Calculated properties

crystal; space group; case; theory; remark; result
a-InGaZnO (In:Ga:Zn = 2:1:1); -; "O atom (neighbours Ga at 1.85 Å (which has 4 O), Ga at 1.86 Å (4 O), Zn at 1.99 Å (4 O); 2.59 Å from the defect) at an O vacancy (charge +1; the missing O was bonded to 2 In and 2 Zn; nearest metals Zn at 1.9 Å, Zn at 2.0 Å, In at 2.4 Å, In at 2.5 Å and Ga at 3.3 Å)"; LAK on r2SCAN geometries; "not checked against measurements; a learned potential made the glass; it may ionize in a larger cell; this form is never the stable one in HSE06"; "¹⁷O a_iso -31.0 MHz; ¹⁷O hyperfine coupling A_xx (smallest-magnitude principal value) -26.0 MHz; intermediate-magnitude principal component of the oxygen-17 hyperfine interaction -26.2 MHz; largest-magnitude principal value of the ¹⁷O hyperfine tensor -40.7 MHz"
SiH2* → SiH* + H* on Si-precovered Co/Si-terminated CoSi(100) (12.8 Si/nm²); -; periodic surface cell of 1.17 square nanometres; RPBE//rev-vdW-DF2; "not checked against measurements; the surface itself rearranges; the layer rearranges into a higher form than its reference, and a lower one may exist"; ΔE of reaction with adsorbates at infinite separation 0.31 eV
Ru (0001), bare; -; "tetrakis(tert-butoxo)hafnium adsorbed on a full inhibitor layer of pyridine (bound by pyridine → pyridine*; 2.5 per nm²), 1.57 nm² periodic slab model"; optB88-vdW//r2SCAN+rVV10; not checked against measurements; molecular adsorption energy, E(surface + molecule) − E(surface) − E(molecule) -1.40 eV
a-InGaZnO (In:Ga:Zn = 2:2:1); -; "O atom (neighbours Ga at 1.81 Å (which has 4 O), Zn at 2.00 Å (5 O), In at 2.16 Å (5 O); 2.41 Å from the defect) at interstitial H (charge -1; as H on metal; nearest metals Zn at 1.6 Å, In at 2.1 Å, Ga at 2.7 Å, In at 2.8 Å and In at 3.3 Å)"; DFT (r2SCAN); "not checked against measurements; a learned potential made the glass; usually not the lowest form at this charge; includes a lasting rearrangement of the glass; without the cell's charged background, about 0.2 eV higher per unit of positive charge; with the core hole its sign may differ"; "O 1s BE shift (initial state only) vs. mean O BE of the defect-free film -0.59 eV; initial-state contribution to the O 1s binding energy shift, referenced to the same atom with no defect present -0.84 eV"
substitutional Cl on the Al site at the Σ3 (111)[1-10] symmetric tilt grain boundary of CsCl-type RuAl; -; area per solute atom of 0.62 nm²; DFT-PBEsol; "not checked against measurements; the fracture surfaces are metastable"; Rice-Wang strengthening energy per solute atom (positive = strengthening, negative = embrittling), solute in its most stable site on either fracture surface -3.33 eV
Ti at the coincidence interface of Mo(110) with Ti-terminated TiN(111); -; solute coverage 1 atom per 0.98 nm², 14:13 coincidence cell, 0.8° rotation, TiN strained 0.2% and -2.7%; RPBE; "the same calculation in r2SCAN missed its lab check; an idealized interface, with no sites tried inside the TiN"; Δ(2γ_int) per solute atom in the Rice-Wang model, solute on the Mo fracture surface (negative = embrittling) -0.24 eV
gaseous GeCl3(O2CH)⁺; -; doublet, cation of: trichloro(formato)germane; ωB97X-D3(BJ); -; "Ge Hirshfeld charge 0.56 e; minimum Hirshfeld charge on a single Cl atom 0.02 e; most positive chlorine Hirshfeld atomic charge 0.12 e; Hirshfeld charge on the formato ligand 0.28 e; Hirshfeld spin density on Ge 0.01; lowest Hirshfeld atomic spin density among the Cl atoms 0.00"
one boron atom on free-standing single-layer hexagonal BN containing a single nitrogen vacancy; -; the relaxed defect's two sides differ, and one is called the upper; r2SCAN+rVV10; "r2SCAN+rVV10 missed the one such barrier measured; changing places with one of the sheet's atoms may be far easier"; "E_TS for permeation (relative to the free atom) -6.76 eV; energy relative to an adatom on the pristine sheet (at the transition state for passing through) -6.12 eV"
amorphous InGaZnO4 (cooled at 270 K/ps); -; O atom (bonded to 1 In and 2 Ga at 1.85 to 2.15 Å), defect-free, quenched sample 1; LAK on r2SCAN geometries; "such values missed their lab check; a learned potential made the glass"; C_Q (e²qQ/h) of ¹⁷O 6.01 MHz
W; Im-3m, No. 229; (3 2 -1) surface plane, unreconstructed (110) vicinal; r2SCAN+rVV10 on rescaled PBEsol geometries; not checked against measurements; work function φ 4.54 eV
reaction Rh(C2H4)2(Cp)* → Rh(C2H4)(Cp)* + C2H4* on Al/Rh-terminated RhAl(110); -; -; harmonic transition-state theory on rev-vdW-DF2; "this method missed its lab check on barriers; only an estimate, as no saddle converged"; "log10 of the forward rate constant in s⁻¹ at 200 °C 0.2; log10 of the forward rate constant in s⁻¹ at 300 °C 2.8; log10 of the forward rate constant in s⁻¹ at 400 °C 4.7; log10(k_rev/s⁻¹) at 300 °C, per site at unit coverages -11.0; log10 of the fraction of gas-phase collisions with the surface that lead to reaction at 300 °C -8.0"
AlF2I adsorbed on Al/Ni-terminated NiAl(110); -; -; detailed balance with unit sticking on r2SCAN+rVV10//rev-vdW-DF2; "the same calculation in rev-vdW-DF2 missed its lab check on binding energies; a bond is so stretched that an adsorbate may be little more than its pieces"; "base-10 logarithm of the desorption rate constant in s⁻¹ at 200 °C -8.4; base-10 logarithm of the desorption rate constant in s⁻¹ at 300 °C -4.0; base-10 logarithm of the desorption rate constant in s⁻¹ at 400 °C -1.0"
gaseous MoCl3(PMe3); -; name: trichloro(trimethylphosphine)molybdenum; B2GP-PLYP-D3(BJ)//ωB97X-D3(BJ); "not checked against measurements; a ground state's spin is unsure"; "vertical ionization potential 6.95 eV; ionization energy (adiabatic) 6.41 eV; EA (vertical) 1.11 eV; adiabatic EA 2.09 eV"
Cl substituting for Si at the coincidence interface of tetragonal MoSi2(110) with β-Si3N4(0001); -; substituting for Si on the interface plane, one solute atom per 0.53 nm², matched at 3:1 surface cells, rotated by 29.9°, Si3N4 strained by 3.1% and 2.8%; DFT (r2SCAN); "not checked against measurements; an idealized interface, with no sites tried inside the Si3N4; the solute relaxes over 1 Å off that site"; E_seg relative to a substitutional site in bulk MoSi2 (negative if bound) -1.99 eV
clean Si(001)-2x1; -; "reaction Ge2H6(g) → Ge2H5* + H* (dissociative adsorption; Ge2H5 goes to the Ge atom and H to the Si atom) at neighbouring atoms of two dimers in one row (bare Si and bare Ge), 2.36 nm² simulation cell"; transition-state theory on rev-vdW-DF2//r2SCAN+rVV10; r2SCAN+rVV10 missed its lab check on barriers; "log10 of the reaction rate per free site in s⁻¹ from the gas at 1 Torr and 400 °C 3.2; log10 of the reaction rate per free site in s⁻¹ from the gas at 1 Torr and 600 °C 2.7; log10 of the reaction rate per free site in s⁻¹ from the gas at 1 Torr and 800 °C 2.4; log10 of the reaction rate per free site in s⁻¹ from the gas at 1 Torr and 1000 °C 2.3; log10 of the surface reaction rate constant in s⁻¹, starting from the adsorbed state, at 400 °C 9.8; log10 of the surface reaction rate constant in s⁻¹, starting from the adsorbed state, at 600 °C 10.2"
neutral K atom interacting with a neutral Te atom in vacuum; -; lowest state found, referenced to the free atoms; scalar-relativistic r2SCAN; not checked against measurements; "interaction energy at a separation of 0.6 Å 1017.1 eV; interaction energy at a separation of 0.7 Å 606.6 eV; interaction energy at a separation of 0.8 Å 384.8 eV; interaction energy at a separation of 0.9 Å 256.6 eV; interaction energy at a separation of 1 Å 175.7 eV; interaction energy at a separation of 1.1 Å 121.6 eV"
gas-phase reaction BHCl2 → BCl + HCl; -; -; ωB97M(2)//PBE0-D3(BJ); the same calculation in ωB97M-V missed its lab check on main-group barriers; one-step enthalpy of activation, 298 K 367.2 kJ/mol
beta-Si3N4; -; silicon on the nitrogen site paired with a nitrogen monovacancy, N sites with 3 Si ligands, mean bond length 1.73 Å, and 3 Si ligands, mean bond length 1.74 Å, net spin moment 0 μB when the charge is +2 and 1 μB when it is +1, metastable geometry at charge +2; DD-r2SCAN; -; "(2+/1+) thermodynamic transition level above the valence band edge 1.96 eV; (2+/1+) thermodynamic transition level below the conduction band edge 4.99 eV"
gas-phase reaction SiH2Br2 + H2O → SiHBr2(OH) + H2; -; -; PBE0-D3(BJ); "not checked against measurements; the barrier from the reactants' complex may be much higher"; "ΔH‡ (298 K), one step, relative to separated reactants 124.3 kJ/mol; entropy of the transition state relative to the separated reactants at 298 K and 1 bar, single step -143 J/(mol K)"
gas-phase reaction PH2(OMe) → PH3 + HCHO; -; -; r2SCAN-D4//PBE0-D3(BJ); not checked against measurements; reaction enthalpy at 298 K 84.4 kJ/mol
tricarbonyl(1,3-cyclohexadiene)ruthenium adsorbed on Mo(110), with half a layer of O in threefold hollows (2×1); -; coverage 0.89 × 10¹⁴ cm⁻², molecular state; rev-vdW-DF2; "not checked against measurements; at best metastable, as a reacted form is lower in r2SCAN+rVV10"; binding energy to the surface (negative if bound) -1.43 eV
an isolated pair of neutral Sc and Rb atoms; -; lowest electronic state found, relative to the separate atoms; scalar-relativistic r2SCAN; not checked against measurements; "interaction energy at a separation of 2 Å 3.753 eV; interaction energy at a separation of 2.2 Å 1.818 eV; interaction energy at a separation of 2.4 Å 0.824 eV; interaction energy at a separation of 2.6 Å 0.264 eV; interaction energy at a separation of 2.8 Å -0.071 eV; interaction energy at a separation of 3 Å -0.263 eV"
hydroxylated (101) surface of α-cristobalite SiO2, initially with 4.9 single silanol groups nm⁻², after adsorbing 4.9 HF nm⁻²; -; in-plane supercell area: 1.63 nm2; r2SCAN+rVV10; -; "avg. Bader partial charge prior to modification, surface O binding 1 added H -1.45 e; mean net atomic charge (Bader) after modification, surface O with 1 added H neighbours -1.22 e"
neutral H atom interacting with a neutral Ge atom in vacuum; -; lowest electronic state found, positive when Ge carries the partial positive charge; scalar-relativistic r2SCAN; -; "dipole moment at R = 0.05 Å -0.06 D; dipole moment at R = 0.07 Å -0.05 D; dipole moment at R = 0.1 Å -0.02 D; dipole moment at R = 0.125 Å 0.02 D; dipole moment at R = 0.15 Å 0.04 D; dipole moment at R = 0.2 Å 0.05 D"